* Y2AlGaO6 (R-3): BLYP directional harmonic mean hole mass ⟨1/mh*⟩⁻¹ 1.074 m_0, highest Gamma-point phonon wavenumber of the calculated cell 673.9 cm^-1
* rock-salt HfN, H_i⁰ defect, N-rich limit, 32-atom supercell: DFT-PBEsol defect formation energy 1.4 eV